Crystal & Method & Result \\
\hline
In$_{0.5}$Ga$_{0.5}$As$_{0.6875}$Sb$_{0.3125}$/In$_x$Al$_{1-x}$As (x = 0.8125) heterostructure, coherently strained to (001)-oriented InP & HSE06+SOC & ΔE$_c$ (In$_{0.8125}$Al$_{0.1875}$As relative to In$_{0.5}$Ga$_{0.5}$As$_{0.6875}$Sb$_{0.3125}$) -0.061 eV; ΔE$_v$ (In$_{0.5}$Ga$_{0.5}$As$_{0.6875}$Sb$_{0.3125}$ relative to In$_{0.8125}$Al$_{0.1875}$As) 0.450 eV; calculated band gap of In$_{0.5}$Ga$_{0.5}$As$_{0.6875}$Sb$_{0.3125}$ 0.362 eV; calculated band gap of In$_{0.8125}$Al$_{0.1875}$As 0.751 eV \\
In0.625Al0.375As0.375P0.625/In0.75Al0.125Ga0.125As on In0.875Al0.125P(001) & HSE06+SOC & ΔE$_c$ (In$_{0.75}$Al$_{0.125}$Ga$_{0.125}$As relative to In$_{0.625}$Al$_{0.375}$As$_{0.375}$P$_{0.625}$) -0.604 eV; ΔE$_v$ (In$_{0.625}$Al$_{0.375}$As$_{0.375}$P$_{0.625}$ relative to In$_{0.75}$Al$_{0.125}$Ga$_{0.125}$As) -0.483 eV; calculated band gap of In$_{0.625}$Al$_{0.375}$As$_{0.375}$P$_{0.625}$ 1.744 eV; calculated band gap of In$_{0.75}$Al$_{0.125}$Ga$_{0.125}$As 0.657 eV \\